| crystal | space group | functional | result | experiment |
|---|---|---|---|---|
| GeSiB2As4O13 | P21 | HSE06 | calculated Eg (direct) 5.92 eV; calculated band gap including spin-orbit coupling 5.81 eV; density 2.88 g/cm³; energy relative to competing phases 33 meV per atom | - |
| rhombohedral Sr₂MgCdSn₄O₁₂ | R3, rhombohedral | HSE06 | calculated Eg (direct) 3.95 eV; density 6.09 g/cm³ | - |
| tetragonal chalcocite (copper(I) sulfide) | - | HSE06 | calculated Eg (direct) 1.56 eV; density 5.83 g/cm³; energy relative to competing phases 20 meV per atom | density 5.93 g/cm³ (tetragonal, quenched high-pressure form, specific gravity); Cu2S (γ): smallest direct gap 1.7 eV (film, 300 K, transmission and reflection) |
| Mo8BS16Cl3 | R32 | HSE06 | calculated Eg (direct) 2.15 eV | - |
| orthorhombic TlAgSc₂Te₄ | Cmcm, orthorhombic | HSE06 | calculated Eg (direct) 0.98 eV | - |
| corundum-type Mg₄Ta₂O₉ | - | HSE06 | calculated Eg (direct) 6.03 eV; calculated band gap including spin-orbit coupling 5.97 eV; density 6.20 g/cm³; energy relative to competing phases -28 meV per atom | - |
| trigonal PdSn₂S₆ | P3̄1m, trigonal | HSE06+D3 | calculated Eg (direct) 1.79 eV; density 4.81 g/cm³; energy relative to competing phases 56 meV per atom | - |
| monoclinic Ba₃C₄N₂ | P2₁/c, monoclinic | HSE06 | calculated Eg (direct) 3.04 eV | - |